We ran HSE06 on O vacancy with added N near the amorphous HfO$_{2}$/amorphous In$_{2}$O$_{3}$ interface (2.0 Å into the amorphous HfO2 from interface 1) (remark: one site in one model) and found that its total spin moment in charge state +1 is 0.00 μB, its shortest interatomic distance from the N atom to a bonded neighbour, O, charge state +1 is 1.461 angstrom and its net atomic charge on the N atom from IAO population analysis, charge state +1 is -0.56 e.
We ran HSE06 on the H interstitial near the interface between HfO$_{2}$/SiO$_{2}$ and Si$_{0.75}$Ge$_{0.25}$(001) strained to Si (3.7 Å into the Si0.75Ge0.25 from interface 1, the upper (001) face of Si0.75Ge0.25 against SiO2, bonded to 2 Si at charge +1, bonded to 1 Si at charge -1) (remark: one site in one model) and found that its total spin moment in charge state 0 is 1 μB, its shortest interatomic distance from the H atom to a bonded neighbour, Si, charge state 0 is 1.647 angstrom, its net atomic charge on the H atom from IAO population analysis, charge state 0 is -0.10 e and its max. Hirshfeld spin per atom (Si, q = 0) is 0.25 μB.
When one Ne atom on free-standing graphene with a divacancy whose 4 rim atoms each carry one H (in its physisorption well) is calculated with r²SCAN+rVV10, the total spin moment M$_{s}$ is 0.00 μB.
When regular Ge-Ge bond + 2 H, GeO$_{2}$/Ge(001) interface, model 2 (0.0 Å into the Ge from interface 1) is calculated with HSE06 (remark: one site in one model; the passivant doesn't stay bonded at the defect; the defect moves or rebonds away from this site), the total spin moment in charge state +1 is 1 μB and the max. Hirshfeld spin per atom (Ge, q = +1) is 0.44 μB.
When a Si dangling bond (backed by three C) with P in place of the Si near the interface of nitrided SiO2 on the polar faces of 4H-SiC (0.7 Å into the 4H-SiC from interface 1, the Si face, (0001), of 4H-SiC against nitrided SiO2) is calculated with HSE06 (remark: one site in one model), the total spin moment in charge state +2 is 0.00 μB, the shortest interatomic distance from the P atom to a bonded neighbour, C, charge state +2 is 1.735 angstrom and the net atomic charge on the P atom from IAO population analysis, charge state +2 is 1.28 e.
When a near-interface hydrogen interstitial in a-HfO$_{2}$/ML-WS$_{2}$ (4.3 Å into the amorphous HfO2 from interface 1, bonded to 1 Hf + 1 O at charge +1, bonded to 2 Hf at charge -1) is calculated with HSE06+D3(BJ) (remark: one site in one model), the total spin moment in charge state +1 is 0.00 μB, the shortest interatomic distance from the H atom to a bonded neighbour, O, charge state +1 is 1.014 angstrom and the net atomic charge on the H atom from IAO population analysis, charge state +1 is 0.36 e.
When interstitial oxygen close to the interface of Al$_{2}$O$_{3}$ with the (0001) face of 4H-SiC (0.4 Å into the amorphous Al2O3 from interface 2, the C face, (000-1), of 4H-SiC against Al2O3, bonded to 3 Si at charge +2, bonded to 2 Al + 1 C at charge -2) is calculated with HSE06 (remark: one site in one model; the defect moves or rebonds away from this site; its depth differs with its charge), the total spin moment in charge state +1 is 1 μB, the shortest interatomic distance from the O atom to a bonded neighbour, Si, charge state +1 is 1.738 angstrom, the net atomic charge on the O atom from IAO population analysis, charge state +1 is -0.79 e and the max. Hirshfeld spin per atom (C, q = +1) is 0.39 μB.
We ran HSE06 on an O vacancy with added N near the interface of amorphous Al2O3 on β-Ga2O3(-201) (1.1 Å into the β-Ga2O3 from interface 1) (remark: one site in one model) and found that its total spin moment in charge state -1 is 0.00 μB, its shortest interatomic distance from the N atom to a bonded neighbour, Ga, charge state -1 is 1.798 angstrom and its net atomic charge on the N atom from IAO population analysis, charge state -1 is -0.97 e.